Simulation summary

FrRb2Ag3Sb2 in R-3m / HSE / theoretical bandgap energy 1.7 eV